Calculated properties

[r²SCAN+D4] Sb2AsS2 [C2/m]: bulk modulus B = 32 GPa
[r2SCAN] ordered Cd0.5Zn0.5SiAs2 [I-4]: bulk modulus B = 72 GPa
[r²SCAN+rVV10] CCPSe [P21/c]: bulk modulus B = 32 GPa
[r²SCAN+rVV10] Sc2RuAg [Fm-3m]: bulk modulus B = 126 GPa
[r2SCAN] intermetallic Ho6Cu2In [Immm]: bulk modulus B = 59 GPa
[r2SCAN] MoSI [F-43m]: bulk modulus B = 49 GPa
[r2SCAN] ZrTa11Si24 [C2]: bulk modulus B = 190 GPa
[r2SCAN] intermetallic WPt [Fd-3m]: bulk modulus B = 304 GPa
[r2SCAN] ScSbS3 [P21/m]: bulk modulus B = 25 GPa
[r²SCAN+rVV10] scandium sulfide Sc6S5 [C2/m]: bulk modulus B = 99 GPa
[r2SCAN] Zr2MnFe3 [R-3m]: bulk modulus B = 133 GPa
[r²SCAN+U] copper(II) metavanadate [P-1]: bulk modulus B = 39 GPa
[r2SCAN] intermetallic Cr8Ru [I4/mmm]: bulk modulus B = 129 GPa
[r2SCAN] titanium nickel silicide Ti6Ni16Si7 [Fm-3m]: bulk modulus B = 215 GPa
[r²SCAN+rVV10] yttrium indium oxide Y5In2O [Pnma]: bulk modulus B = 64 GPa
[r2SCAN] Ba3Zn3TeO14P2 [P321]: bulk modulus B = 88 GPa
[r2SCAN] intermetallic Cu4Au3Al [Immm]: bulk modulus B = 156 GPa
[r2SCAN] copper silicide Cu13Si2 [Cmcm]: bulk modulus B = 165 GPa
[r2SCAN] lead magnesium uranium oxide Pb2MgUO6 [P21/c]: bulk modulus B = 85 GPa
[r2SCAN] Ba24Cr7O48S [Cm]: bulk modulus B = 37 GPa
[r2SCAN] Sc3MgC [Pm-3m]: bulk modulus B = 88 GPa
[r²SCAN+rVV10] cesium bismuth cadmium telluride CsBiCdTe3 [Cmcm]: bulk modulus B = 21 GPa
[r2SCAN] Ba4CoRe2O12 [R-3m]: bulk modulus B = 109 GPa
[r²SCAN+rVV10] intermetallic RaMg2Pt [Cmcm]: bulk modulus B = 38 GPa
[r2SCAN] Sc3PtZn2 [P-3m1]: bulk modulus B = 103 GPa
[r²SCAN+U] uranic oxide [Pm-3m]: bulk modulus B = 163 GPa
[r2SCAN] CdIn4As4S [R3m]: bulk modulus B = 57 GPa
[r2SCAN] NbPrNaKO5 [P4/nmm]: bulk modulus B = 82 GPa
[r2SCAN] Cu2MoO4 [P-1]: bulk modulus B = 60 GPa
[r2SCAN] Fe2MoO4 [Cm]: bulk modulus B = 188 GPa
[r2SCAN] intermetallic ScNiCu2 [I4/mmm]: bulk modulus B = 134 GPa
[r2SCAN] MnCo3Ga2 [Cmmm]: bulk modulus B = 169 GPa